First-principles data

HSE06 predicts that S on C's site next to Ti on Si's site in 4H-SiC [P63mc] (4H polytype, charge 0, spin 1, on the quasi-cubic site of C and the quasi-cubic site of Si, about C3v symmetry, nucleus: C with 4 Si at 1.87 to 1.89 Å, 4.06 Å from the atom with the most spin, mean of 6 alike) has an A_iso(¹³C) of 6.06 MHz, an anisotropic ¹³C HFC A_aniso (A∥ = A_iso + 2A_aniso) of 0.45 MHz, a site spin magnetisation (Voronoi-cell integration) of 0.008 electrons, a l = 0 projected spin population in the atom's PAW sphere of 0.002 electrons and a p-orbital spin population in the atom's PAW sphere of 0.003 electrons.
PBEsol on HSE06 geometries predicts that the point defect Ti_{C} in C [Fd-3m, cubic] (charge +1, spin 1/2, about C1 symmetry, nucleus: C with 3 C at 1.46 to 1.53 Å and 1 Ti at 1.81 Å, 1.81 Å from the atom with the most spin, the lower in isotropic coupling's size of 2 such) has an A_iso(¹³C) of 5.63 MHz, an anisotropic ¹³C HFC A_aniso (A∥ = A_iso + 2A_aniso) of 11.5 MHz and a site spin magnetisation (Voronoi-cell integration) of 0.088 electrons.